{"formula": "amorphous HfO2 with 6.7×10¹⁴ OH/cm²", "case": "reaction Ge2H6 → GeH3* + GeH3*, 1.19 nm² cell", "xc": "HSE06-D3(BJ)//r²SCAN+rVV10", "remark": "r2SCAN+rVV10 missed its lab check on barriers; a lower path may exist; one patch of a glass that a learned potential made", "activation barrier (from the adsorbed state) [eV]": 1.09, "transition-state energy (relative to the separated reactants) [eV]": 0.27}